DFT results

Crystal; Functional; Remark; Result
gallium-doped germanium with a dopant concentration of 10^20.35 cm⁻³, grown at 400 °C under a hydrogen partial pressure of 10^−1 bar and subsequently annealed at 300 °C; our DFT code (r2SCAN); -; log10 of the holes per cm³ 20.35
Li/Al co-doped ZnTe (Li: 10^20.4 cm⁻³, Al: 10^20.2 cm⁻³, growth temperature: 1000 °C, anion share: 0.95); VASP (PBEsol with hybrid band edges); -; "log10 of the holes per cm³ 18.45; acceptor level 0.0447 eV; log10 of the solubility per cm³ 21.12; supersaturation -0.148 eV"
niobium-doped MoS₂ with a dopant concentration of 10^17.6 cm⁻³, grown at 700 °C and anion share 0.6; HSE06 defect energies in mass action; -; "log10 of the holes per cm³ 16.87; supersaturation -0.988 eV"
zinc-doped GaSb with a dopant concentration of 10^20.1 cm⁻³, annealed at 400 °C after growth at 700 °C, an anion share of 0.2 and a hydrogen partial pressure of 10^−1 bar; VASP (PBEsol); -; "log10 of the holes per cm³ 20.12; acceptor level 0.0105 eV; log10 of the solubility per cm³ 20.61; supersaturation -0.341 eV"
beryllium-doped BAs with a dopant concentration of 10^18.8 cm⁻³, grown at 865 °C and anion share 0.5; VASP (PBEsol with hybrid band edges); -; "log10 of the holes per cm³ 18.80; acceptor level 0.0474 eV; log10 of the solubility per cm³ 19.13; supersaturation -0.152 eV"
InAs with 47% GaAs, doped with 10^18.5 cm⁻³ Zn, grown at 600 °C with anion share 0.6 and 10^−1 bar of hydrogen, annealed at 400 °C; VASP (PBEsol with hybrid band edges); -; "log10 of the holes per cm³ 18.50; acceptor level 0.0190 eV; log10 of the compensating charge per cm³ 15.01; supersaturation -0.372 eV"
GaAs, doped with 10^18.5 cm⁻³ Be, grown at 520 °C with anion share 0.5; VASP (PBEsol); -; "log10 of the holes per cm³ 18.50; supersaturation -0.642 eV"
crystal of GaSe grown under hydrogen at 10^0 bar, anion share 1 and a temperature of 900 °C, with zinc doping of 10^17.9 per cm³; VASP (PBEsol with hybrid band edges); -; "log10 of the holes per cm³ 15.59; supersaturation -0.0778 eV"
4H polytype of SiC containing 10^18.8 Al dopant atoms/cm³ after growth at 1350 °C in a 10^−1 bar hydrogen ambient with anion share 0.5; VASP (PBEsol with hybrid band edges); hydrogen from H2 or its compound with the anion, whichever gives it the lower chemical potential; "log10 of the holes per cm³ 16.40; acceptor level 0.354 eV; log10 of the solubility per cm³ 18.77; supersaturation 0.0152 eV"
1600 °C-grown diamond (C) B-doped to 10^18.5 cm⁻³; our DFT code (r2SCAN); -; "log10 of the holes per cm³ 17.26; log10 of the solubility per cm³ 20.15; supersaturation -1.26 eV"
beryllium-doped GaP containing 45 mol% InP, with a dopant concentration of 10^18.27 cm⁻³, after growth in 10^−1 bar of hydrogen at 1000 °C and anion share 0.55 followed by annealing at 475 °C; our DFT code (r2SCAN); -; "log10 of the holes per cm³ 18.17; log10 of the compensating charge per cm³ 12.82; supersaturation -0.611 eV"
zinc-doped GaAs with a dopant concentration of 10^19.35 cm⁻³, grown at 900 °C and anion share 0.55; VASP (PBEsol with hybrid band edges); -; "log10 of the holes per cm³ 19.35; log10 of the compensating charge per cm³ 16.38; supersaturation -0.379 eV"
Ge_(1−x)Si_x (x = 50%) doped with 10^17.9 cm⁻³ Ga and grown at 750 °C; VASP (PBEsol with hybrid band edges); -; "log10 of the holes per cm³ 17.80; supersaturation -0.739 eV"
niobium-doped MoTe₂ with a dopant concentration of 10^18.5 cm⁻³, grown at 475 °C and anion share 0.6; VASP (PBEsol with hybrid band edges); -; "log10 of the holes per cm³ 18.11; log10 of the solubility per cm³ 20.41; supersaturation -0.555 eV"
Cd- and Ge-doped CuGaS₂ (N_Cd = 10^19 cm⁻³, N_Ge = 10^19.1 cm⁻³, T_growth = 600 °C, anion share = 0.1, Cu share = 0.9); VASP (PBEsol); -; "log10 of the holes per cm³ 18.58; log10 of the compensating charge per cm³ 19.01; supersaturation 0.518 eV"
4H polytype of SiC containing 10^20.4 Al dopant atoms/cm³ after growth at 2200 °C in a 10^−1 bar hydrogen ambient with anion share 0.9; VASP (PBEsol); hydrogen from H2 or its compound with the anion, whichever gives it the lower chemical potential; "log10 of the holes per cm³ 20.40; acceptor level 0.160 eV; supersaturation -0.285 eV"